DFT results

I adatom on Al-terminated Al₃Ta(110) at an Al precoverage of 17.2 nm⁻², surface cell area 1.4 nm²
functional: r²SCAN+rVV10//rev-vdW-DF2
remark: the same calculation in rev-vdW-DF2 missed its lab check on clean surfaces
E_ads (negative if bound): -2.80 eV
coverage-induced change in adsorption energy from the clean surface (positive if weaker): 0.11 eV

Rh(C2H4)2(acac) adsorbed on Rh(211) precovered with 5.6 Al per nm², 1.78 nm² cell, acac: acetylacetonate
functional: rev-vdW-DF2
remark: this method missed its lab check on clean surfaces; it may split as it lands
E_ads (negative if bound): -2.71 eV

CH₄(ads) on CH₃-precovered Mo(321) with a CH₃ areal density of 7.2 × 10^14 cm⁻², surface cell area 1.11 nm²
functional: RPBE//rev-vdW-DF2
remark: the same calculation in rev-vdW-DF2 missed its lab check on clean surfaces; the search may have missed a lower arrangement of the layer
E_ads (negative if bound): 0.10 eV
coverage-induced change in adsorption energy from the clean surface (positive if weaker): -0.01 eV

SiI₂ adsorbed on Si-terminated Mo₃Si(110) precovered with 5.9 O per nm², surface cell area 1.35 nm²
functional: r²SCAN+rVV10//rev-vdW-DF2
remark: the same calculation in rev-vdW-DF2 missed its lab check on clean surfaces; the layer rearranges into a higher form than its reference, and a lower one may exist; an adsorbed state may be short-lived
E_ads (negative if bound): -2.61 eV
coverage-induced change in adsorption energy from the clean surface (positive if weaker): 0.46 eV

aniline adsorbed on zinc-blende ZnS(110), with one H2S for each top Zn, a third of them split into SH and H, non-dissociative adsorption, θ = 0.82 nm⁻²
functional: HSE06-D3//r²SCAN+rVV10
remark: not checked against measurements; at best metastable, as a reacted form is lower in r2SCAN+rVV10
adsorption energy E_ads (negative = exothermic): -0.70 eV

CO2 adsorbed on Al/Cu-terminated θ-CuAl2(101)
functional: optB88-vdW//rev-vdW-DF2
remark: the same calculation in rev-vdW-DF2 missed its lab check
E_ads (negative if bound): -0.82 eV
formation energy w.r.t. H₂O(g) + CH₄(g) + H₂(g): 1.05 eV

SiH2(NEt2)2 adsorbed on a free monolayer of WSe2, coverage 0.66 per nm², intact
functional: RPBE-D3//r²SCAN+rVV10
remark: not checked against measurements
adsorption energy E_ads (negative = exothermic): -0.78 eV

SiH(NMe2)3 adsorbed on bare GaAs(110), non-dissociative adsorption, θ = 0.74 nm⁻²
functional: rev-vdW-DF2//r²SCAN+rVV10
remark: the same calculation in r2SCAN+rVV10 missed its lab check
adsorption energy E_ads (negative = exothermic): -0.76 eV

c-CH₂CH₂CH₂CH₂CH₂/Ir(100)
functional: rev-vdW-DF2
remark: this method missed its lab check
E_ads (negative if bound): -0.69 eV
formation energy with CH₄(g) and H₂(g) as reference states: 2.77 eV

phenol adsorbed on Si(111), with one H on each top Si atom, non-dissociative adsorption, θ = 0.87 nm⁻²
functional: HSE06-D3//r²SCAN+rVV10
remark: not checked against measurements
adsorption energy E_ads (negative = exothermic): -0.48 eV

AlI3 adsorbed on Al/Ir-terminated IrAl(110) precovered with 4.9 I per nm², 1.02 nm² cell
functional: rev-vdW-DF2
remark: this method missed its lab check on clean surfaces
E_ads (negative if bound): -0.95 eV

AlI3 adsorbed on Al-terminated Ni2Al3(10-11)
functional: r²SCAN+rVV10//rev-vdW-DF2
remark: the same calculation in rev-vdW-DF2 missed its lab check; some starts fell apart, so it may be short-lived
E_ads (negative if bound): -3.02 eV
formation energy with Al(s), HI(g) and H₂(g) as reference states: -5.86 eV

EtOH adsorbed on bare diamond(100), with symmetric dimers (2×1), non-dissociative adsorption, θ = 0.99 nm⁻²
functional: HSE06-D3//r²SCAN+rVV10
remark: the same calculation in r2SCAN+rVV10 missed its lab check; at best metastable, as a reacted form is lower in r2SCAN+rVV10
adsorption energy E_ads (negative = exothermic): -0.34 eV

adsorbed CO on bare amorphous Al₂O₃, non-dissociative adsorption, θ = 0.90 nm⁻²
functional: RPBE-D3//r²SCAN+rVV10
remark: not checked against measurements; one small patch, and a learned potential made the glass
adsorption energy E_ads (negative = exothermic): -0.55 eV

SiMeCl3 adsorbed on bare monoclinic ZrO2(-111), non-dissociative adsorption, θ = 0.75 nm⁻²
functional: RPBE-D3//r²SCAN+rVV10
remark: not checked against measurements; at best metastable, as a reacted form is lower in r2SCAN+rVV10
adsorption energy E_ads (negative = exothermic): -0.92 eV

SiMe3(NHSiMe3) adsorbed on Si0.5Ge0.5(100)-(2×1), with one Cl on each dimer atom, non-dissociative adsorption, θ = 0.82 nm⁻²
functional: ωB97M-V//r²SCAN+rVV10
remark: not checked against measurements; one random arrangement of the alloy
adsorption energy E_ads (negative = exothermic): -0.55 eV